Simulation summary

When the (100) surface of ErV2Ga4 (space group I4/mmm) (9.8 Å film) is calculated with PBEsol, the work function is 4.4 eV.
We ran r2SCAN on a BaMgAu(1 0 1) slab (space group #129) (7.9 Å film) and found that its work function is 3.3 eV.
We ran PBEsol on an AlSn4(0 0 1) slab (space group #68) (6.6 Å film) and found that its work function is 4.2 eV.
When the (001) surface of Mg4In4Sn (space group I4/mmm) (4.4 Å film) is calculated with v2-sregTM, the work function is 3.8 eV.
We ran HSE12s on the (100) surface of YCo2AlC (space group Cmcm) (7.6 Å film) and found that its work function is 4.1 eV.
We ran rev-vdW-DF2 on the (100) surface of RuWO5 (space group Pmma) (9.6 Å film) and found that its work function is 4.8 eV.
When a 2D sheet of TaPtS2Se2 (space group #8) (3 layers) is calculated with HSE06+D3(BJ) (remark: doubtful), the work function is 4.7 eV.
We ran LDA on a Heusler MgPd2Sb(1 1 0) slab (6.8 Å film) and found that its work function is 4.6 eV.